Simulation summary

Q: What does PBEsol give for neutral interstitial O (O$_\text{i}$) in Ca$_{6}$PtO$_{8}$ (Fm$\bar{3}$m, no. 225) (30-atom simulation cell)?
A: The median of the energy distribution of optical transitions is 7.715 eV.

Q: What does HSE06 give for CaPt3Ga2 (P6/mmm)?
A: The theoretical E$_{gap}$ is 0.00 eV.

Q: What does PET-MAD-S 1.6 (machine-learned potential) give for NbRh (Pmma)?
A: The formation enthalpy is -0.44 eV atom⁻¹.

Task: estimate the r2SCAN result for Mg$_{2}$Zn$_{3}$S$_{5}$ (C2, no. 5).
Answer: bulk modulus B 70 GPa

Q: What does r2SCAN give for the (010) surface of CdSn$_{5}$Se$_{6}$ (C2/m, no. 12) (12.5 Å thick film)?
A: The ⟨d$_{NN}$⟩ is 2.752 Å, the slab thickness d between the centres of the outermost atoms is 10.78 Å and the shortest interatomic distance is 2.663 Å.

Q: What does r2SCAN give for MnCo$_{2}$Pd$_{3}$Ni$_{9}$ (Cm, no. 8) (remark: doubtful: it includes the strain energy of another functional's geometry)?
A: The ΔH$_{mix}$ relative to CoPdNi$_{3}$ (R3m) and MnPdNi$_{3}$ (R3m) is -27.52 meV/atom.

Q: What does PBEsol give for the (10$\bar{1}$0) surface of CaAu$_{2}$In (P6$_{3}$/mmc, no. 194) (12.2 Å thick film)?
A: The N(E) within ~0.2 eV of E$_{F}$ is 0.497 states/eV per atom.

Q: What does HSE06 give for a neutral Al-on-Mg antisite defect (Al$_\text{Mg}$) in Mg$_{2}$Pt$_{4}$AlSi$_{3}$ (P$\bar{4}$m2, no. 115) (vs. pure elements, 40 atoms/cell) (remark: doubtful: it includes the strain energy of another functional's geometry)?
A: The defect formation energy is 1.02 eV.

Q: What does LDA give for Ag replacing Te (Ag$_\text{Te}$) (next to 3 As) in Ge$_{2}$As$_{2}$Te$_{5}$ (P$\bar{3}$m1, no. 164) (1 of 20 replaced)?
A: The theoretical HOMO-LUMO energy gap ΔE$_{HL}$ is 0.000 eV.

Task: estimate the r2SCAN result for the (10-10) surface of BaMgAu2Zn2 (P-3m1) (11.7 Å film).
Answer: surface energy γ 1.00 J/m^2

Q: What does HSE06+D3(BJ) give for Se replacing O (Se$_\text{O}$) (2-fold site) in CuSO$_{3}$ (C2/m, no. 12) (1 of 18 replaced)?
A: The theoretical HOMO-LUMO energy gap ΔE$_{HL}$ is 2.408 eV, the total spin moment m$_{s}$ of the cell is 0.000 μ_B and the maximum local spin moment is 0.737 μ_B.

Q: What does HSE12s give for a (001) film of CeTeCl (about 8 Å thick, with selenium in place of the outermost tellurium)?
A: The maximum local spin moment is 0.993 μ_B.

Task: estimate the r2SCAN result for the neutral Si vacancy (V$_\text{Si}$) (5-fold site) in Ca$_{2}$Pt$_{7}$GaSi$_{3}$ (I$\bar{4}$m2, no. 119) (26-atom simulation cell).
Answer: mean outward displacement of first-shell atoms from the defect site -0.018 Å and displacement d$_{max}$ of the most displaced host atom 0.137 Å

Task: estimate the SevenNet-l3i5 (machine-learned potential) result for the (110) surface of Hf$_{5}$CoZn$_{4}$ (P4/mmm, no. 123) (4.6 Å thick film).
Answer: surface energy γ 1.28 J/m^2

Task: estimate the PBEsol result for Ca2ZrPt3Ge4 (P-4m2).
Answer: N(E) within ~0.4 eV of E$_{F}$ 0.449 states/eV per atom

Q: What does LDA give for a neutral lead-on-tellurium antisite defect (site 4 of 4) in Pb6SSeTe4 (P1) (36-atom cell, from the pure elements) (remark: doubtful: it includes the strain energy of another functional's geometry)?
A: The defect formation energy is 1.74 eV.

Q: What does optB88-vdW give for a sheet of SnO$_{2}$ (P$\bar{3}$m1, no. 164) (2-layer-thick film)?
A: The theoretical lowest direct bandgap is 2.122 eV.
When SnO2 (P42/mnm) is measured, the band gap is 3.6 eV (n-type).

Task: estimate the r2SCAN result for neutral He in an interstitial position (He$_\text{i}$) in ScCuSnS$_{3}$ (P2$_{1}$/m, no. 11) (36-atom simulation cell).
Answer: displacement d$_{max}$ of the most displaced host atom 1.210 Å

Q: What does LDA give for a neutral Ga vacancy (site 1 of 3) in GaAlAs2 (P3m1) (48-atom cell)?
A: The maximum local spin moment is 0.444 μ_B.

Q: What does r2SCAN give for the (11$\bar{2}$0) surface of In$_{3}$AlO$_{6}$ (P$\bar{6}$m2, no. 187) (3.4 Å thick film)?
A: The E$_{vac}$ − E$_{CBM}$ is 4.66 eV.

Q: What does HSE06 give for a sheet of Cu$_{2}$TiTe$_{3}$?
A: The N(E) within ~0.4 eV of E$_{F}$ is 0.060 states/eV per atom.

Q: What does vdW-DF-cx give for the (001) surface of SrNi4P2 (P42/mnm) (7.0 Å film)?
A: The N(E) within ~0.2 eV of E$_{F}$ is 0.970 states/eV per atom.

Task: estimate the r²SCAN+SOC result for the (010) surface of Ca3Ga2Ge2 (Immm) (11.1 Å film).
Answer: WF 3.63 eV

Task: estimate the optB86b-vdW result for the (100) surface of TaMoSi (Pnma, no. 62) (10.2 Å thick film).
Answer: N(E) within ~0.2 eV of E$_{F}$ 0.744 states/eV per atom

Task: estimate the PBEsol+DMFT result for N replacing C (N$_\text{C}$) (next to 3 Nb and 3 V) in TaNb$_{4}$VC$_{3}$ (P3m1, no. 156) (1 of 12 replaced).
Answer: largest long-lived d-shell local moment in the paramagnetic state 0.174 μ_B and largest instantaneous d-shell magnetic moment 1.818 μ_B

Task: estimate the PET-OMat-S (machine-learned potential) result for Mn$_{4}$Fe$_{7}$RhSi$_{4}$ (P$\bar{4}$3m, no. 215).
Answer: bulk modulus B 259 GPa

Task: estimate the r2SCAN result for BaMg$_{2}$AgSi (I4mm, no. 107).
Answer: atomic volume 25.2 A^3/atom

Task: estimate the PBEsol result for Ba$_{2}$Sn$_{3}$PbTe$_{6}$ (Cm, no. 8).
Answer: theoretical E$_{gap}$ 0.76 eV

Q: What does PBEsol give for Heusler Co$_{2}$FeGe?
A: The atomic volume is 11.3 A^3/atom.

Q: What does HSE06 give for a neutral As-on-Te antisite defect (As$_\text{Te}$) in a sheet of TeAsCl (36-atom simulation cell) (remark: doubtful)?
A: The WF is 7.13 eV.

Task: estimate the r²SCAN+SOC result for Sc$_{3}$Au$_{2}$AlZn$_{3}$ (Cm, no. 8).
Answer: N(E) within ~0.4 eV of E$_{F}$ 0.511 states/eV per atom

Q: What does LDA give for the (100) surface of CsK$_{2}$CdF$_{5}$ (Immm, no. 71) (8.7 Å thick film)?
A: The E$_{vac}$ − E$_{CBM}$ is 2.01 eV.